[r2SCAN+rVV10] Ba2LaBiO6 in R-3: energy of formation = -2.7 eV/atom
[r2SCAN+U] triclinic Mn2F5 in P-1, No. 2: energy of formation = -2.8 eV/atom
[r²SCAN] Ag2ScInS4 in R-3m: energy of formation = -1.0 eV/atom
[r²SCAN] Na2Li3Ta5S10 in R3m: energy of formation = -1.4 eV/atom
[r2SCAN+rVV10] monoclinic Li2Ca3Sb4 in P2_1/c, No. 14: energy of formation = -0.9 eV/atom
[r2SCAN+D3] orthorhombic KAgBi2S4 in Cmc2_1, No. 36: energy of formation = -0.6 eV/atom
[r2SCAN+rVV10] InSiSe3 in R-3: energy of formation = -0.6 eV/atom
[r²SCAN] monoclinic Li2PdPt2O7 in C2/m, No. 12: energy of formation = -1.0 eV/atom